Computed values

* Mg2Cd2CoCu3 (space group P4mm), 1 + 1 superlattice: r²SCAN orbital moment m_orb of the most strongly magnetic element 0.083 μ_B, ν (Hill average) 0.316, aggregate compressional wave velocity VP 4.337 km/s, shear sound speed (polycrystalline) 2.251 km/s, elastic Debye temperature θD 302.0 K
* MnCoGe (space group P63/mmc): r²SCAN (remark: doubtful) orbital moment m_orb of the most strongly magnetic element 0.006 μ_B
* GaInAl2Mn4 (space group P4/mmm), 2:2 superlattice: r²SCAN (remark: doubtful) orbital moment m_orb of the most strongly magnetic element 0.010 μ_B
* ZnNi2Fe2Ta (space group Imm2), 1:1 superlattice: r²SCAN (remark: doubtful) orbital moment m_orb of the most strongly magnetic element 0.050 μ_B